Simulation summary

* H/Si(110), reaction SiH3CH3(g) + H* → SiH2CH3* + H2(g) (exchange with a surface group; the molecule's Si atom gives one of its own H atoms to the leaving group, and takes the surface's) at a surface Si atom, 1.25 nm² supercell: transition-state theory on r2SCAN+rVV10 (remark: not checked against measurements; a lower path may exist) log10 of the reaction rate per free site (s⁻¹) from the gas phase at 1 Torr and 400 °C -13.4, log10 of the reaction rate per free site (s⁻¹) from the gas phase at 1 Torr and 600 °C -9.3, log10 of the reaction rate per free site (s⁻¹) from the gas phase at 1 Torr and 800 °C -6.7, log10 of the reaction rate per free site (s⁻¹) from the gas phase at 1 Torr and 1000 °C -4.8, log10(k/s⁻¹) from the adsorbed state at 400 °C -5.0
* α-cristobalite SiO2(101) with 4.9 single Si-OH groups per nm², reaction O-HfBr3* + H2S → O-HfBr2(SH)* + HBr (co-reactant's ligand exchange; following O-H* + HfBr4 → O-HfBr3* + HBr; the grafted Hf is bonded to one O and one OH of the surface), 1.63 nm² surface cell: transition-state theory on RPBE//r2SCAN+rVV10 (remark: r2SCAN+rVV10 missed its lab check on barriers; the products lie above the transition state) log10 of the reaction rate per free site in s⁻¹ from the gas at 1 Torr and 100 °C -10.6, log10 of the reaction rate per free site in s⁻¹ from the gas at 1 Torr and 200 °C -8.1, log10 of the reaction rate per free site in s⁻¹ from the gas at 1 Torr and 300 °C -6.4, log10 of the reaction rate per free site in s⁻¹ from the gas at 1 Torr and 400 °C -5.2
* amorphous HfO2 with 6.7 OH per nm², reaction O-HfCl3* + H2O → O-HfCl2(OH)* + HCl (co-reactant's ligand exchange; following O-H* + HfCl4 → O-HfCl3* + HCl; the grafted Hf is bonded to one O and one OH of the surface), 1.19 nm² cell: transition-state theory on RPBE//r2SCAN+rVV10 (remark: r2SCAN+rVV10 missed its lab check on barriers; one patch of a glass that a learned potential made; the barrier may be largely the molecule's release from another site; the products lie above the transition state) log10 of the reaction rate per free site in s⁻¹ from the gas at 1 Torr and 100 °C -2.1, log10 of the reaction rate per free site in s⁻¹ from the gas at 1 Torr and 200 °C -1.2, log10 of the reaction rate per free site in s⁻¹ from the gas at 1 Torr and 300 °C -0.6, log10 of the reaction rate per free site in s⁻¹ from the gas at 1 Torr and 400 °C -0.2, log10(k/s⁻¹) from the adsorbed state at 100 °C 4.9, log10(k/s⁻¹) from the adsorbed state at 200 °C 6.5
* Si(001)-2x1:Cl, reaction Ge2H6(g) + Cl* → GeH3* + GeH3Cl(g) (exchange with a surface group; the two bonds swap partners) at a surface Ge atom next to Si, 2.36 nm² surface cell: transition-state theory on rev-vdW-DF2//r2SCAN+rVV10 (remark: not checked against measurements; a lower path may exist) log10 of the reaction rate per free site in s⁻¹ from the gas at 1 Torr and 400 °C -12.1, log10 of the reaction rate per free site in s⁻¹ from the gas at 1 Torr and 600 °C -9.0, log10 of the reaction rate per free site in s⁻¹ from the gas at 1 Torr and 800 °C -7.0, log10 of the reaction rate per free site in s⁻¹ from the gas at 1 Torr and 1000 °C -5.6, log10(k/s⁻¹) from the adsorbed state at 400 °C -3.0
* H-terminated Ge(100)-(2×1) with one H per dimer atom, reaction Ge-H* + WF6 → Ge-WF5* + HF (ligand exchange on a hydrogen-ended surface), 1.28 nm² surface cell: transition-state theory on HSE06-D3(BJ)//r2SCAN+rVV10 with a ωB97M-V cluster correction (remark: not checked against measurements) log10 of the reaction rate per free site in s⁻¹ from the gas at 1 Torr and 100 °C -18.2, log10 of the reaction rate per free site in s⁻¹ from the gas at 1 Torr and 200 °C -14.0, log10 of the reaction rate per free site in s⁻¹ from the gas at 1 Torr and 300 °C -11.2, log10 of the reaction rate per free site in s⁻¹ from the gas at 1 Torr and 400 °C -9.3, log10(k/s⁻¹) from the adsorbed state at 100 °C -12.2, log10(k/s⁻¹) from the adsorbed state at 200 °C -7.1
* H-covered 4H-SiC(0001), reaction SiCl2(g) + H* → SiHCl2* (insertion in a surface bond) at a surface Si atom, 0.98 nm² cell: transition-state theory on rev-vdW-DF2//r2SCAN+rVV10 (remark: not checked against measurements) log10 of the reaction rate per free site in s⁻¹ from the gas at 1 Torr and 1100 °C -0.5, log10 of the reaction rate per free site in s⁻¹ from the gas at 1 Torr and 1350 °C -0.1, log10 of the reaction rate per free site in s⁻¹ from the gas at 1 Torr and 1600 °C 0.2
* clean Ge(001) 2×1, reaction SiH4(g) → SiH3* + H* (dissociative adsorption; SiH3 goes to the Ge atom and H to the Ga atom) at the two atoms of one dimer (bare Ge and bare Ga), 2.56 nm² surface cell: transition-state theory on r2SCAN+rVV10 (remark: this method missed its lab check on barriers) log10 of the reaction rate per free site in s⁻¹ from the gas at 1 Torr and 300 °C -0.6, log10 of the reaction rate per free site in s⁻¹ from the gas at 1 Torr and 400 °C 0.0, log10 of the reaction rate per free site in s⁻¹ from the gas at 1 Torr and 500 °C 0.4, log10(k/s⁻¹) from the adsorbed state at 300 °C 5.9, log10(k/s⁻¹) from the adsorbed state at 400 °C 6.8, log10(k/s⁻¹) from the adsorbed state at 500 °C 7.4
* β-Si3N4(0001) surface with 6.0 NH2/nm² and 6.0 NH/nm², reaction N-H* + Si2Cl6 → N-SiCl3* + SiHCl3 (first ligand exchange; SiCl3 = trichlorosilyl), 1.50 nm² surface cell: transition-state theory on RPBE//r2SCAN+rVV10 (remark: r2SCAN+rVV10 missed its lab check on barriers; a higher saddle may lie on the way) log10 of the reaction rate per free site in s⁻¹ from the gas at 1 Torr and 100 °C -28.9, log10 of the reaction rate per free site in s⁻¹ from the gas at 1 Torr and 200 °C -22.8, log10 of the reaction rate per free site in s⁻¹ from the gas at 1 Torr and 300 °C -18.9, log10 of the reaction rate per free site in s⁻¹ from the gas at 1 Torr and 400 °C -16.0
* clean GaAs(001)(2×4)-β2, reaction Al(CH3)3(g) → Al(CH3)2* + CH3* (dissociative adsorption) at the two atoms of one dimer (bare As and bare As), top-dimer site, 2.55 nm² simulation cell: transition-state theory on RPBE//r2SCAN+rVV10 (remark: r2SCAN+rVV10 missed its lab check on barriers; a higher saddle may lie on the way) log10 of the reaction rate per free site in s⁻¹ from the gas at 1 Torr and 400 °C -11.6, log10 of the reaction rate per free site in s⁻¹ from the gas at 1 Torr and 550 °C -9.3, log10 of the reaction rate per free site in s⁻¹ from the gas at 1 Torr and 700 °C -7.7
* H-terminated Si0.75Ge0.25(001)-(2×1), pseudomorphically strained to Si (−1.0%), reaction Si2H6(g) + H* → SiH3* + SiH4(g) (exchange with a surface group; the molecule's Si atom gives one of its own H atoms to the leaving group, and takes the surface's) at a surface Si atom, 2.36 nm² surface cell: transition-state theory on ωB97M-V//r2SCAN+rVV10 (remark: not checked against measurements; one random arrangement of the alloy) log10 of the reaction rate per free site in s⁻¹ from the gas at 1 Torr and 400 °C -8.9, log10 of the reaction rate per free site in s⁻¹ from the gas at 1 Torr and 600 °C -6.2, log10 of the reaction rate per free site in s⁻¹ from the gas at 1 Torr and 800 °C -4.5, log10 of the reaction rate per free site in s⁻¹ from the gas at 1 Torr and 1000 °C -3.3, log10(k/s⁻¹) from the adsorbed state at 400 °C -1.7, log10(k/s⁻¹) from the adsorbed state at 600 °C 1.6
* adsorbate-free anatase TiO2(101), etch step *Ti + *OH + HBr(g) → *Ti-Br + H2O(g) (HBr turning OH into H2O; once the site has reacted with 1 HBr), 1.16 nm² surface cell: transition-state theory on rev-vdW-DF2//r2SCAN+rVV10 (remark: not checked against measurements; the barrier may be largely the molecule's release from another site; the products lie above the transition state) log10 of the reaction rate per free site in s⁻¹ from the gas phase at 1 Torr and 250 °C 3.7, log10 of the reaction rate per free site in s⁻¹ from the gas phase at 1 Torr and 600 °C 3.4, log10(k/s⁻¹) for barrier crossing from the adsorbed state at 25 °C 3.8, log10(k/s⁻¹) for barrier crossing from the adsorbed state at 250 °C 7.8, log10(k/s⁻¹) for barrier crossing from the adsorbed state at 600 °C 9.9
* amorphous InGaZnO4 with 6.9×10¹⁴ OH/cm², reaction O-SiH3* + H2O → O-SiH2(OH)* + H2 (co-reactant's ligand exchange; following O-H* + SiH3(NiPr2) → O-SiH3* + HNiPr2; the grafted Si is bonded to one O of the surface), 1.16 nm² surface cell: transition-state theory on RPBE//r2SCAN+rVV10 (remark: r2SCAN+rVV10 missed its lab check on barriers; a higher saddle may lie on the way; one patch of a glass that a learned potential made; the barrier may be largely the molecule's release from another site) log10 of the reaction rate per free site in s⁻¹ from the gas at 1 Torr and 100 °C -13.4, log10 of the reaction rate per free site in s⁻¹ from the gas at 1 Torr and 200 °C -10.5, log10 of the reaction rate per free site in s⁻¹ from the gas at 1 Torr and 300 °C -8.7, log10 of the reaction rate per free site in s⁻¹ from the gas at 1 Torr and 400 °C -7.4